formula  space group  theory  remark  ΔH_mix relative to Hf2TiS2Se4 (C2/m) and Zr2TiS2Se4 (C2/m) [meV per atom]
HfZr3Ti2S4Se8  P1  HSE06+D3(BJ)  doubtful: it includes the strain energy of another functional's geometry  0.127
HfZrTiS2Se4  P-1  MACE-MPA-0 (machine-learned potential)  doubtful: it includes the strain energy of another functional's geometry  -0.838